wurtzite GaN with Zn on 12.5% of the cation sites and Zr on 12.5% of the cation sites, stress-free, one quasi-random Ga36Zn6Zr6N48 cell; r²SCAN+rVV10; effective number of nearest neighbors of N: 3.9; d$_{mean}$(N), bond length: 1.972 Å
wurtzite Al0.83Sc0.17N with La on 2.08% of the cation sites, stress-free, one quasi-random Al39Sc8LaN48 cell; r²SCAN+rVV10; effective number of nearest neighbors of N: 3.8; d$_{mean}$(N), bond length: 1.921 Å
zinc blende Al0.67Sc0.33N with Lu on 12.5% of the cation sites, stress-free, one quasi-random Al26Sc16Lu6N48 cell; r²SCAN+rVV10; effective number of nearest neighbors of N: 3.8; d$_{mean}$(N), bond length: 1.983 Å
Zn and Zr co-doped wurtzite GaN (16.7% and 16.7% of cation sites, respectively), fully relaxed, single Ga$_{32}$Zn$_{8}$Zr$_{8}$N$_{48}$ SQS; r²SCAN+rVV10; effective number of nearest neighbors of N: 3.9; d$_{mean}$(N), bond length: 1.982 Å
Pbcn-HfO$_{2}$ containing 3.12 at.% V (cation basis) and 1.56 at.% N (anion basis), fully relaxed, single Hf$_{31}$VO$_{63}$N SQS; r²SCAN+rVV10; effective number of nearest neighbors of N: 1.0; d$_{mean}$(N), bond length: 1.663 Å
Zn and Zr co-doped wurtzite GaN (16.7% and 16.7% of cation sites, respectively), (0001) film, -2% epitaxial strain, one Ga$_{32}$Zn$_{8}$Zr$_{8}$N$_{48}$ SQS supercell; r²SCAN+rVV10; effective number of nearest neighbors of N: 3.9; d$_{mean}$(N), bond length: 1.966 Å
Al$_{0.67}$Sc$_{0.33}$N in the flat-layer P6_3/mmc-type hexagonal structure (planarity imposed), 8.33% of cation sites occupied by La, in-plane lattice fixed to that of wurtzite (0001) at +3% biaxial strain, one Al$_{28}$Sc$_{16}$La$_{4}$N$_{48}$ special quasirandom structure; r²SCAN+rVV10; effective number of nearest neighbors of N: 3.8; d$_{mean}$(N), bond length: 1.990 Å
AlN, layered hexagonal, buckling suppressed by constraint, cation-site dopants Mg (25%) and Mo (8.33%), fully relaxed, single Al$_{32}$Mg$_{12}$Mo$_{4}$N$_{48}$ SQS; r²SCAN+rVV10; effective number of nearest neighbors of N: 4.4; d$_{mean}$(N), bond length: 1.972 Å
Al$_{0.67}$Sc$_{0.33}$N in the flat-layer P6_3/mmc-type hexagonal structure (planarity imposed), 12.5% of cation sites occupied by Y, fully relaxed, single Al$_{26}$Sc$_{16}$Y$_{6}$N$_{48}$ SQS; r²SCAN+rVV10; effective number of nearest neighbors of N: 4.3; d$_{mean}$(N), bond length: 2.051 Å
Zn and Hf co-doped wurtzite AlN (12.5% and 12.5% of cation sites, respectively), fully relaxed, single Al$_{36}$Zn$_{6}$Hf$_{6}$N$_{48}$ SQS; r²SCAN+rVV10; effective number of nearest neighbors of N: 3.8; d$_{mean}$(N), bond length: 1.922 Å
rock salt GaN with Mg on 25% of the cation sites and Ta on 12.5% of the cation sites, stress-free, one quasi-random Ga30Mg12Ta6N48 cell; r²SCAN+rVV10; effective number of nearest neighbors of N: 5.7; d$_{mean}$(N), bond length: 2.126 Å
Hf-substituted wurtzite Al$_{0.67}$Sc$_{0.33}$N (cation-site fraction 6.25%) with compensating cation vacancies (cation-site fraction 2.08%), fully relaxed, single Al$_{28}$Sc$_{16}$Hf$_{3}$N$_{48}$ SQS; r²SCAN+rVV10; effective number of nearest neighbors of N: 3.7; d$_{mean}$(N), bond length: 1.960 Å
Mg-V codoped zincblende AlN with 33.3% and 16.7% of the cations replaced, respectively, fully relaxed, single Al$_{24}$Mg$_{16}$V$_{8}$N$_{48}$ SQS; r²SCAN+rVV10; effective number of nearest neighbors of N: 3.5; d$_{mean}$(N), bond length: 1.902 Å
Al$_{0.83}$Sc$_{0.17}$N in the flat-layer P6_3/mmc-type hexagonal structure (planarity imposed), 8.33% of cation sites occupied by Gd, fully relaxed, single Al$_{36}$Sc$_{8}$Gd$_{4}$N$_{48}$ SQS; r²SCAN+rVV10; effective number of nearest neighbors of N: 4.3; d$_{mean}$(N), bond length: 2.001 Å
Ca and Hf co-doped wurtzite AlN (8.33% and 8.33% of cation sites, respectively), (0001) film, +2% epitaxial strain, one Al$_{40}$Ca$_{4}$Hf$_{4}$N$_{48}$ SQS supercell; r²SCAN+rVV10; effective number of nearest neighbors of N: 3.7; d$_{mean}$(N), bond length: 1.934 Å
Mg and Si co-doped wurtzite GaN (4.17% and 4.17% of cation sites, respectively), fully relaxed, single Ga$_{44}$Mg$_{2}$Si$_{2}$N$_{48}$ SQS; r²SCAN+rVV10; effective number of nearest neighbors of N: 3.9; d$_{mean}$(N), bond length: 1.934 Å